Simulation summary

With PBEsol + Boltzmann transport with a constant mean free path, we obtain for YMo₆Se₈ (space group R-3, rhombohedral) (structure optimized with r2SCAN) (remark: the same calculation in r2SCAN missed its lab check; the mean Hall coefficient's sign depends on the scattering that is assumed; so anisotropic that a polycrystal's value can lie far from the mean) a low-field ordinary Hall constant at 295 K for a field applied along the a direction (positive if hole-like) of 8.81 ×10⁻¹⁰ m³/C, an ordinary Hall coefficient R_0 in the low-field limit (T = 295 K, H ∥ c, negative for electrons) of -6.15 ×10⁻¹⁰ m³/C and a 295 K ordinary Hall coeff. (low field, avg. over directions, − for electrons, + for holes) of 3.82 ×10⁻¹⁰ m³/C.
Calculations on ZrNiAl (space group P-62m, hexagonal) (structure optimized with r2SCAN) with LAK + Boltzmann transport with a constant relaxation time (remark: the same calculation in r2SCAN missed its lab check on Hall coefficients for a constant mean free path; so anisotropic that a polycrystal's value can lie far from the mean) yield a low-field ordinary Hall constant at 295 K for a field applied along the a direction (positive if hole-like) of -1.46 ×10⁻¹⁰ m³/C, an ordinary Hall coefficient R_0 in the low-field limit (T = 295 K, H ∥ c, negative for electrons) of 56.2 ×10⁻¹⁰ m³/C and a 295 K ordinary Hall coeff. (low field, avg. over directions, − for electrons, + for holes) of 17.7 ×10⁻¹⁰ m³/C.
With HSE06 + Boltzmann transport with a constant relaxation time, we obtain for anti-Th3P4-type La₄Sb₃ (structure optimized with r2SCAN) (remark: the same calculation in r2SCAN missed its lab check on Hall coefficients for a constant mean free path; without dispersion, so weakly bound layers or chains may lie too far apart; the mean Hall coefficient's sign depends on the scattering that is assumed) a weak-field ordinary Hall coefficient at 295 K of -0.797 ×10⁻¹⁰ m³/C.
With r²SCAN + Boltzmann transport with a constant relaxation time, we obtain for CrSi2-type TaGe₂ (structure optimized with r2SCAN) (remark: this method missed its lab check on Hall coefficients for a constant mean free path) a low-field ordinary Hall constant at 295 K for a field applied along the a direction (positive if hole-like) of 1.15 ×10⁻¹⁰ m³/C, an ordinary Hall coefficient R_0 in the low-field limit (T = 295 K, H ∥ c, negative for electrons) of 0.679 ×10⁻¹⁰ m³/C and a 295 K ordinary Hall coeff. (low field, avg. over directions, − for electrons, + for holes) of 0.995 ×10⁻¹⁰ m³/C.